Computed values

[MACE-MPA-0 (machine-learned potential)] triclinic V2CrS4 (space group No. 2), Zr-for-vanadium substitution, substitution level 1/8: energy of substitution = -1.2 eV
[r2SCAN+SOC] D022 Al3Ta, Re-for-Al substitution (site 1 of 2), substitution level 1/27 (remark: doubtful: it includes the strain energy of another functional's geometry): energy of substitution = 1.7 eV
[HSE06] cubic AgAuZrMg (space group No. 216), Hf-for-Zr substitution, substitution level 1/8 (remark: doubtful: it includes the strain energy of another functional's geometry): energy of substitution = 0.2 eV
[HSE06] orthorhombic AuYCaSeTe2 (space group No. 63), Co-for-Au substitution, substitution level 1/6 (remark: doubtful: it includes the strain energy of another functional's geometry): energy of substitution = -0.4 eV
[optB86b-vdW] tetragonal Zr3GeO8 (space group No. 121), Li-for-Zr substitution (8-fold site), substitution level 1/6 (remark: doubtful: it includes the strain energy of another functional's geometry): energy of substitution = 11.5 eV
[r2SCAN] tetragonal MnN (space group No. 139), As-for-Mn substitution, substitution level 1/16: energy of substitution = 3.6 eV
[HSE06] hexagonal BiCuMg14 (space group No. 187), Mn-for-Mg substitution (next to 12 Mg), substitution level 1/28: energy of substitution = 0.2 eV
[r2SCAN+rVV10] Ge7S2Te5 (space group Cm), Se substituting for Te (site 3 of 5), 1 in 15: energy of substitution = -0.3 eV
[r2SCAN-L] tetragonal Ta2Si (space group No. 140), Cd-for-Si substitution, substitution level 1/8 (remark: doubtful: it includes the strain energy of another functional's geometry): energy of substitution = 3.6 eV
[MACE-MPA-0 (machine-learned potential)] tetragonal BiGaNi5 (space group No. 123), Ge-for-Bi substitution, substitution level 1/4: energy of substitution = -0.5 eV
[HSE06] orthorhombic Sn3PbTe4 (space group No. 65), In-for-Sn substitution (site 1 of 2), substitution level 1/12 (remark: doubtful: it includes the strain energy of another functional's geometry): energy of substitution = 0.1 eV
[PBEsol] monoclinic AlGa2AsSb2 (space group No. 6), Si-for-Ga substitution (site 3 of 4), substitution level 1/8 (remark: doubtful): energy of substitution = 1.1 eV
[r2SCAN] orthorhombic In4IrBa (space group No. 51), Hg-for-In substitution (next to 2 Ir), substitution level 1/16: energy of substitution = 0.7 eV
[PBEsol] tetragonal Al3Ru2 (space group No. 139), Pb-for-Ru substitution, substitution level 1/18: energy of substitution = 3.3 eV
[MS1] Cd2Sn2PSb3 (space group C2), In substituting for Sn, 1 in 8 (remark: doubtful: it includes the strain energy of another functional's geometry): energy of substitution = 0.1 eV
[r2SCAN] PdIn (space group Pm-3m), Fe substituting for Pd, 1 in 16: energy of substitution = 1.7 eV
[HSE06] Sc10In3Te3 (space group P-62m), Sn substituting for In, 1 in 6: energy of substitution = -0.6 eV
[HSE06] Ta7Mo (space group P4/mmm), W substituting for Mo, 1 in 4: energy of substitution = 0.1 eV
[HSE06] rhombohedral Rh4BaO8 (space group No. 166), S-for-O substitution (site 1 of 2), substitution level 1/16 (remark: doubtful: it includes the strain energy of another functional's geometry): energy of substitution = 0.9 eV
[HSE06] Heusler AlCo2Ta, Mn-for-Al substitution, substitution level 1/8: energy of substitution = 1.0 eV
[SevenNet-0 (machine-learned potential)] monoclinic CrNb5CN5 (space group No. 6), Ta-for-Nb substitution (site 2 of 5), substitution level 1/10 (remark: not the ground state): energy of substitution = 0.0 eV
[rMS-RPBEl] tetragonal Nb5Te4 (space group No. 87), Na-for-Nb substitution (12-fold site), substitution level 1/15 (remark: doubtful: it includes the strain energy of another functional's geometry): energy of substitution = 2.4 eV
[PBEsol] Y3RhPd2Sn3 (space group P31m), Bi substituting for Sn, 1 in 9: energy of substitution = 0.5 eV
[r2SCAN] orthorhombic AlInZnZr (space group No. 47), Ag-for-In substitution, substitution level 1/8: energy of substitution = 0.0 eV
[r2SCAN+rVV10] cubic PtRhGe (space group No. 216), Ni-for-Rh substitution, substitution level 1/8: energy of substitution = 0.5 eV
[rMS-RPBEl] monoclinic Mo3V3B4 (space group No. 5), Cr-for-vanadium substitution (6-fold site), substitution level 1/9 (remark: doubtful: it includes the strain energy of another functional's geometry): energy of substitution = 1.1 eV
[r2SCAN] MoPt2-type Pt2W, Be-for-Pt substitution, substitution level 1/18: energy of substitution = 1.0 eV
[OFR2] Ta2VO6 (space group P42/mnm), Ge substituting for O (site 1 of 2), 1 in 24 (remark: not the ground state; doubtful: it includes the strain energy of another functional's geometry): energy of substitution = 8.7 eV
[r2SCAN+SOC] cinnabar-type HgSe, Cu-for-Hg substitution, substitution level 1/12 (remark: doubtful: it includes the strain energy of another functional's geometry): energy of substitution = 1.0 eV
[SevenNet-0 (machine-learned potential)] BaSi4O9 (space group P-6c2), Re substituting for Si (4-fold site), 1 in 8: energy of substitution = 6.2 eV
[optB88-vdW] rhombohedral Sn2Te3 (space group No. 166), P-for-Te substitution (3-fold site), substitution level 1/21 (remark: doubtful: it includes the strain energy of another functional's geometry): energy of substitution = 0.9 eV
[r2SCAN+D3(BJ)] Hf2SnSSe5 (space group Cm), Sb substituting for Se (site 3 of 3), 1 in 30 (remark: doubtful): energy of substitution = 2.4 eV